DFT results

Q: What does DFT-PBE give for WRu2 in Fd-3m?
A: The DOS near EF (about ±0.2 eV) is 1.315 states/eV per atom.

Task: estimate the SevenNet-0 (machine-learned potential) result for Ca2TiMnO6 in Fm-3m (in the Sr2TiMnO6 lattice).
Answer: VRH shear modulus G 74.64 GPa, E_VRH 188.0 GPa, C11 225.7 GPa, C12 82.23 GPa, C44 76.63 GPa and Poisson's ratio (Voigt–Reuss–Hill average) 0.259

Task: estimate the PBE+U result for K2MnNiF6 in R3m.
Answer: largest single-site spin moment (m_max) 4.650 Bohr magnetons

Task: estimate the DFT (LDA) result for GaAlNP in P3m1 (-2.4% uniaxial strain along [11-20]).
Answer: lowest ω_opt(Γ) (< 0 if imaginary) 111.7 1/cm

Task: estimate the DFT-PBEsol result for CuAgBr2 in R3m (-1% uniaxial strain parallel to [0001]).
Answer: mean transverse normal strain 0.462 %

Task: estimate the DFT-r2SCAN result for rocksalt thallous bromide.
Answer: VRH shear modulus G 6.47 GPa, E_VRH 17.48 GPa, C11 44.11 GPa, C12 7.07 GPa and C44 2.61 GPa
Experiment gives TlBr (Pm-3m) a shear modulus of 8.9 GPa and a Young's modulus of 23 GPa.

Q: What does DFT-PBE give for a sheet of Cd2SSe (remark: doubtful)?
A: The conduction band minimum below the vacuum level is 4.6 eV.

Q: What does DFT (LDA) give for selenium in C2/m?
A: The average Fermi velocity is 5.816 10⁵ m/s.

Q: What does DFT-PBEsol give for Mg2ZnO3 in Immm?
A: The low-frequency dielectric constant is 14.

Task: estimate the DFT-r2SCAN result for Sn3Si2GeS12 in P2 (at 2.5 GPa).
Answer: electron effective mass 0.81 m₀

Q: What does DFT-r2SCAN give for BaCaV2O6 in P-6m2 (remark: doubtful)?
A: The DOS near EF (about ±0.2 eV) is 0.328 states/eV per atom and the spin polarization near EF is 53.39 %.

Task: estimate the SevenNet-0 (machine-learned potential) result for Zr3AlN in Cmcm (-1.5% biaxial strain in the (001) plane).
Answer: energy relative to the unstrained structure 4.922 meV per atom and avg. in-plane stress (+ = tension) -3.050 GPa